Relaxed structures from a DFT study of HCOO adsorbed on Ir(211) precovered with 1.6 hfac per nm²

They can include metastable forms and reference structures, such as a clean host or a free molecule. Learned potentials proposed many of the starting structures, and made any amorphous part.

A slab (C16F18H4Ir120O8), relaxed in rev-vdW-DF2 with the first 60 atoms held:
166
Lattice="13.643 0 0 -2.7286 13.3674 0 0 0 27.5" pbc="T T F"
Ir 6.822 0 6
Ir -0.273 1.337 6
Ir 6.276 2.674 6
Ir -0.819 4.01 6
Ir 5.73 5.347 6
Ir -1.364 6.684 6
Ir 5.184 8.02 6
Ir -1.91 9.357 6
Ir 4.639 10.694 6
Ir -2.456 12.031 6
Ir 2.183 0.446 6.788
Ir 8.732 1.782 6.788
Ir 1.637 3.119 6.788
Ir 8.186 4.456 6.788
Ir 1.091 5.792 6.788
Ir 7.64 7.129 6.788
Ir 0.546 8.466 6.788
Ir 7.094 9.803 6.788
Ir 0 11.139 6.788
Ir 6.549 12.476 6.788
Ir 11.187 0.891 7.575
Ir 4.093 2.228 7.575
Ir 10.642 3.565 7.575
Ir 3.547 4.901 7.575
Ir 10.096 6.238 7.575
Ir 3.002 7.575 7.575
Ir 9.55 8.912 7.575
Ir 2.456 10.248 7.575
Ir 9.004 11.585 7.575
Ir 1.91 12.922 7.575
Ir 0 0 8.363
Ir 6.549 1.337 8.363
Ir -0.546 2.674 8.363
Ir 6.003 4.01 8.363
Ir -1.091 5.347 8.363
Ir 5.457 6.684 8.363
Ir -1.637 8.02 8.363
Ir 4.912 9.357 8.363
Ir -2.183 10.694 8.363
Ir 4.366 12.031 8.363
Ir 9.004 0.446 9.151
Ir 1.91 1.782 9.151
Ir 8.459 3.119 9.151
Ir 1.364 4.456 9.151
Ir 7.913 5.792 9.151
Ir 0.819 7.129 9.151
Ir 7.367 8.466 9.151
Ir 0.273 9.803 9.151
Ir 6.822 11.139 9.151
Ir -0.273 12.476 9.151
Ir 4.366 0.891 9.938
Ir 10.914 2.228 9.938
Ir 3.82 3.565 9.938
Ir 10.369 4.901 9.938
Ir 3.274 6.238 9.938
Ir 9.823 7.575 9.938
Ir 2.729 8.912 9.938
Ir 9.277 10.248 9.938
Ir 2.183 11.585 9.938
Ir 8.732 12.922 9.938
Ir 13.345 1.329 10.716
Ir 6.249 2.666 10.713
Ir 12.799 4.004 10.711
Ir 5.694 5.339 10.714
Ir 12.245 6.681 10.718
Ir 5.16 8.018 10.716
Ir 11.702 9.352 10.713
Ir 4.606 10.684 10.719
Ir 11.15 12.026 10.719
Ir 4.065 13.362 10.717
Ir 1.618 3.117 11.45
Ir 2.155 0.442 11.456
Ir 8.711 1.773 11.453
Ir 8.156 4.448 11.452
Ir 1.063 5.787 11.459
Ir 7.612 7.119 11.461
Ir 0.526 8.464 11.46
Ir 7.071 9.798 11.456
Ir -0.034 11.136 11.456
Ir 6.512 12.468 11.463
Ir 11.197 0.885 12.296
Ir 4.092 2.226 12.287
Ir 10.651 3.567 12.263
Ir 3.558 4.9 12.337
Ir 10.114 6.235 12.322
Ir 3.015 7.581 12.281
Ir 9.553 8.918 12.301
Ir 2.458 10.248 12.331
Ir 9.004 11.596 12.329
Ir 1.911 12.919 12.271
Ir 0.019 0.013 13.146
Ir 6.564 1.341 13.112
Ir -0.54 2.676 13.106
Ir 6.016 4.021 13.12
Ir -1.076 5.347 13.115
Ir 5.466 6.679 13.091
Ir -1.616 8.029 13.126
Ir 4.921 9.349 13.124
Ir 11.458 10.692 13.117
Ir 4.354 12.017 13.129
Ir 0.792 7.115 13.743
Ir 8.957 0.419 13.763
Ir 1.874 1.786 13.767
Ir 8.413 3.115 13.759
Ir 1.369 4.452 13.771
Ir 7.927 5.777 13.782
Ir 7.339 8.459 13.768
Ir 0.24 9.832 13.775
Ir 6.792 11.132 13.779
Ir -0.317 12.459 13.762
Ir 10.841 2.215 14.547
Ir 9.75 7.56 14.545
Ir 9.196 10.233 14.545
Ir 8.661 12.915 14.549
Ir 4.323 0.881 14.564
Ir 3.762 3.528 14.553
Ir 10.287 4.858 14.57
Ir 3.205 6.209 14.628
Ir 2.633 8.909 14.607
Ir 2.104 11.582 14.57
O 4.826 6.825 16.036
C 5.284 1.179 16.414
C 11.356 3.097 16.391
O 10.96 4.393 16.406
O 2.187 6.614 16.363
C 4.307 0.062 16.524
H 6.32 0.819 16.495
O 4.381 3.429 16.522
C 2.184 7.955 16.494
O 2.067 12.163 16.502
C 10.303 2.054 16.597
F -0.028 3.838 16.616
C 4.653 7.926 16.611
O 10.023 7.852 16.558
C 3.448 8.712 16.591
O 9.535 10.072 16.567
O 8.378 13.126 16.589
F 13.246 1.69 16.828
H 9.358 2.506 16.923
F -0.173 7.984 16.859
C 5.095 2.509 16.988
C 12.73 2.921 17.048
F -0.636 12.694 17
C 10.512 0.723 17.139
C 9.862 8.978 17.122
H 3.45 9.653 17.146
F 6.954 7.765 17.258
F 6.028 9.746 17.298
C 3.067 0.166 17.411
F 2.558 1.421 17.436
C 1.007 8.412 17.364
C 5.812 8.426 17.501
F 0.948 9.752 17.492
F 7.212 3.162 17.8
F 8.486 0.078 18.154
C 5.94 2.887 18.218
H 10.027 9.01 18.211
F 12.608 3.074 18.392
C 9.788 0.373 18.45
F 1.131 7.885 18.607
F 0.653 13.199 18.686
F 5.466 3.965 18.846
F 5.487 8.251 18.803
F 6.009 1.861 19.089
F 7.599 12.678 19.058
F 9.784 1.413 19.307

A slab (C16F18H4Ir120O8), relaxed in rev-vdW-DF2 with the first 60 atoms held:
166
Lattice="13.643 0 0 -2.7286 13.3674 0 0 0 27.5" pbc="T T F"
Ir 6.822 0 6
Ir -0.273 1.337 6
Ir 6.276 2.674 6
Ir -0.819 4.01 6
Ir 5.73 5.347 6
Ir -1.364 6.684 6
Ir 5.184 8.02 6
Ir -1.91 9.357 6
Ir 4.639 10.694 6
Ir -2.456 12.031 6
Ir 2.183 0.446 6.788
Ir 8.732 1.782 6.788
Ir 1.637 3.119 6.788
Ir 8.186 4.456 6.788
Ir 1.091 5.792 6.788
Ir 7.64 7.129 6.788
Ir 0.546 8.466 6.788
Ir 7.094 9.803 6.788
Ir 0 11.139 6.788
Ir 6.549 12.476 6.788
Ir 11.187 0.891 7.575
Ir 4.093 2.228 7.575
Ir 10.642 3.565 7.575
Ir 3.547 4.901 7.575
Ir 10.096 6.238 7.575
Ir 3.002 7.575 7.575
Ir 9.55 8.912 7.575
Ir 2.456 10.248 7.575
Ir 9.004 11.585 7.575
Ir 1.91 12.922 7.575
Ir 0 0 8.363
Ir 6.549 1.337 8.363
Ir -0.546 2.674 8.363
Ir 6.003 4.01 8.363
Ir -1.091 5.347 8.363
Ir 5.457 6.684 8.363
Ir -1.637 8.02 8.363
Ir 4.912 9.357 8.363
Ir -2.183 10.694 8.363
Ir 4.366 12.031 8.363
Ir 9.004 0.446 9.151
Ir 1.91 1.782 9.151
Ir 8.459 3.119 9.151
Ir 1.364 4.456 9.151
Ir 7.913 5.792 9.151
Ir 0.819 7.129 9.151
Ir 7.367 8.466 9.151
Ir 0.273 9.803 9.151
Ir 6.822 11.139 9.151
Ir -0.273 12.476 9.151
Ir 4.366 0.891 9.938
Ir 10.914 2.228 9.938
Ir 3.82 3.565 9.938
Ir 10.369 4.901 9.938
Ir 3.274 6.238 9.938
Ir 9.823 7.575 9.938
Ir 2.729 8.912 9.938
Ir 9.277 10.248 9.938
Ir 2.183 11.585 9.938
Ir 8.732 12.922 9.938
Ir 13.346 1.328 10.716
Ir 6.25 2.664 10.711
Ir 12.798 4.003 10.712
Ir 5.694 5.342 10.712
Ir 12.246 6.68 10.716
Ir 5.159 8.019 10.718
Ir 11.701 9.352 10.713
Ir 4.605 10.687 10.721
Ir 11.151 12.025 10.72
Ir 4.064 13.359 10.718
Ir 1.62 3.116 11.446
Ir 2.158 0.438 11.456
Ir 8.714 1.773 11.45
Ir 8.15 4.446 11.453
Ir 1.063 5.785 11.459
Ir 7.614 7.121 11.459
Ir 0.523 8.466 11.459
Ir 7.067 9.799 11.457
Ir -0.033 11.136 11.456
Ir 6.518 12.471 11.458
Ir 11.199 0.887 12.299
Ir 4.098 2.228 12.265
Ir 10.648 3.568 12.263
Ir 3.564 4.91 12.334
Ir 10.111 6.236 12.321
Ir 3.013 7.587 12.282
Ir 9.55 8.919 12.302
Ir 2.451 10.255 12.339
Ir 9.002 11.595 12.328
Ir 1.916 12.918 12.304
Ir 0.019 0.012 13.144
Ir 6.564 1.342 13.118
Ir -0.536 2.681 13.104
Ir 6.009 4.018 13.114
Ir -1.076 5.344 13.112
Ir 5.466 6.682 13.095
Ir -1.624 8.021 13.123
Ir 4.914 9.354 13.129
Ir 11.454 10.693 13.118
Ir 4.368 12.025 13.131
Ir 0.782 7.116 13.739
Ir 8.957 0.422 13.761
Ir 1.865 1.787 13.758
Ir 8.418 3.116 13.755
Ir 1.391 4.451 13.771
Ir 7.923 5.779 13.781
Ir 7.336 8.46 13.769
Ir 0.218 9.816 13.774
Ir 6.794 11.133 13.779
Ir -0.317 12.449 13.77
Ir 9.745 7.56 14.544
Ir 9.197 10.235 14.546
Ir 8.659 12.917 14.549
Ir 4.303 0.883 14.558
Ir 10.851 2.217 14.55
Ir 3.739 3.52 14.567
Ir 10.286 4.86 14.568
Ir 3.225 6.215 14.623
Ir 2.605 8.901 14.611
Ir 2.116 11.578 14.559
O 4.834 6.921 16.049
C 4.814 1.807 16.393
O 4.377 3.089 16.419
C 11.377 3.115 16.386
O 10.964 4.405 16.404
O 2.22 6.555 16.361
C 2.131 7.894 16.487
C 3.807 0.724 16.61
C 10.344 2.052 16.603
F 7.028 2.672 16.598
F -0.023 3.906 16.614
O 10.003 7.848 16.561
C 4.598 8.007 16.625
C 3.342 8.717 16.625
O 9.53 10.072 16.569
O 1.996 11.853 16.619
O 8.437 13.137 16.591
F 6.801 0.503 16.793
F -0.334 1.747 16.806
F -0.208 7.619 16.824
H 9.396 2.487 16.94
H 2.846 1.129 16.956
C 6.202 1.695 17.032
C 12.757 2.965 17.037
C 9.845 8.975 17.125
C 10.607 0.739 17.168
F 6.916 8.005 17.232
H 3.286 9.651 17.19
C 1.414 12.805 17.198
C 0.883 8.257 17.299
F 0.618 9.582 17.3
F 5.865 9.924 17.252
C 5.738 8.598 17.484
H 10 9.004 18.216
F 6.101 1.827 18.378
F 12.634 3.099 18.384
C 10.108 0.405 18.588
F 1.052 7.876 18.589
F -0.349 12.072 18.585
C 0.933 12.518 18.633
F 6.521 12.73 18.552
F 5.448 8.43 18.796
F 9.473 1.454 19.149
F 1.688 11.586 19.233
F 11.15 0.066 19.375
F 3.679 0.27 19.383
